Computed values

We ran PBE+D3(BJ) on HfSnPtSe6 (space group P3m1) (+2% uniaxial strain along [1-100]) and found that its mean transverse strain ε_trans is -0.679 %.
When EuCo2Al9 (space group P6/mmm) (under uniaxial strain of +1.5% in the [1-100] direction) is calculated with PBE, the mean transverse strain ε_trans is -0.388 %.
We ran rev-vdW-DF2 on GeSb2SeTe3 (space group R3m) (under uniaxial strain of -2.25% in the [11-20] direction) and found that its mean transverse strain ε_trans is 0.752 %.
We ran r2SCAN on ordered In0.75Ga0.25Se (space group I-42m) (under uniaxial strain of -0.75% in the [001] direction) and found that its mean transverse strain ε_trans is 0.190 %.
When BiSb5Te6 (space group P3m1) (+1% uniaxial strain along [11-20]) is calculated with PBE+D3(BJ), the mean transverse strain ε_trans is -0.339 %.
We ran PBE on MnFeSe2 (space group P-3m1) (under uniaxial strain of -0.8% in the [0001] direction) and found that its mean transverse strain ε_trans is 0.246 %.
We ran PBEsol on Zn3SSe2 (space group I-4m2) (under uniaxial strain of -2% in the [001] direction) and found that its mean transverse strain ε_trans is 0.765 %.
When copper gallium sulfide (CuGaS2) (space group P4/mmm) (under uniaxial strain of +1% in the [001] direction) is calculated with PBEsol, the mean transverse strain ε_trans is -0.242 %.
When WAl5 (space group P6322) (+1.6% uniaxial strain along [0001]) is calculated with r2SCAN, the mean transverse strain ε_trans is -0.290 %.
When Cu2InAlO4 (space group R-3m) (+1% uniaxial strain along [0001]) is calculated with PBEsol (remark: doubtful), the mean transverse strain ε_trans is -0.393 %.
We ran PBEsol on lanthanum lutetium oxide (LaLuO3) (space group P3m1) (under uniaxial strain of +2% in the [0001] direction) and found that its mean transverse strain ε_trans is -0.454 %.
When cadmium tin phosphide (CdSnP2) (space group R3m) (under uniaxial strain of +1.5% in the [0001] direction) is calculated with PBEsol, the mean transverse strain ε_trans is -0.336 %.
We ran PBEsol on CuIn3As2Se2 (space group P-4m2) (under uniaxial strain of -3% in the [110] direction) (remark: doubtful) and found that its mean transverse strain ε_trans is 1.221 %.
When ordered Hf0.5Zr0.5O2 (space group P-4m2) (under uniaxial strain of +3% in the [110] direction) is calculated with PBEsol, the mean transverse strain ε_trans is -0.526 %.
When ordered ZnS0.875Te0.125 (space group P3m1) (under uniaxial strain of -1.2% in the [11-20] direction) is calculated with PBEsol, the mean transverse strain ε_trans is 0.361 %.
When Mn3Fe3Ni4 (space group P4/mmm) (under uniaxial strain of +2.4% in the [110] direction) is calculated with PBEsol (remark: doubtful), the mean transverse strain ε_trans is -0.813 %.
When RuNiCuAl (space group P4mm) (under uniaxial strain of +1% in the [001] direction) is calculated with PBEsol (remark: doubtful), the mean transverse strain ε_trans is -0.409 %.
When Cu2InGaSe4 (space group I-42m) (+0.75% uniaxial strain along [001]) is calculated with PBE, the mean transverse strain ε_trans is -0.288 %.
When Tl2InGaSe4 (space group I-42m) (under uniaxial strain of +3% in the [001] direction) is calculated with PBE, the mean transverse strain ε_trans is -0.664 %.
When InGa2N3 (space group P6_3mc) (under uniaxial strain of +3% in the [11-20] direction) is calculated with r2SCAN, the mean transverse strain ε_trans is -0.796 %.
When ordered Hf0.75Zr0.25O2 (space group P-42m) (under uniaxial strain of +2% in the [001] direction) is calculated with PBEsol, the mean transverse strain ε_trans is -0.209 %.
When TaCo6Ge6 (space group P6/mmm) (+1% uniaxial strain along [1-100]) is calculated with PBE, the mean transverse strain ε_trans is -0.224 %.
When ScInN2 (space group R-3m) (+3% uniaxial strain along [1-100]) is calculated with PBE, the mean transverse strain ε_trans is -0.637 %.
When CdZnSn2O6 (space group R3) (under uniaxial strain of +1.5% in the [0001] direction) is calculated with PBEsol, the mean transverse strain ε_trans is -0.324 %.
We ran PBEsol on LiLaZn4Ge4 (space group P4mm) (under uniaxial strain of +1.5% in the [110] direction) and found that its mean transverse strain ε_trans is -0.526 %.
We ran PBE on Mg2CdZnO4 (space group P4/mmm) (-2% uniaxial strain along [110]) and found that its mean transverse strain ε_trans is 0.558 %.
When GaAlNP (space group P3m1) (under uniaxial strain of +1% in the [0001] direction) is calculated with PBEsol, the mean transverse strain ε_trans is -0.205 %.
When InGaCuO4 (space group R3m) (+1.5% uniaxial strain along [11-20]) is calculated with PBE, the mean transverse strain ε_trans is -0.626 %.
When VSn2S5Se (space group P3m1) (under uniaxial strain of -1.6% in the [1-100] direction) is calculated with rev-vdW-DF2, the mean transverse strain ε_trans is 0.457 %.
We ran PBEsol on Na2Mn2AsSb (space group P4mm) (+1.2% uniaxial strain along [110]) and found that its mean transverse strain ε_trans is -0.252 %.
We ran PBEsol on Al5C3N (space group P6_3/mmc) (under uniaxial strain of +1% in the [0001] direction) and found that its mean transverse strain ε_trans is -0.164 %.
We ran PBEsol on Al2PAs (space group R3m) (-1.5% uniaxial strain along [0001]) and found that its mean transverse strain ε_trans is 0.333 %.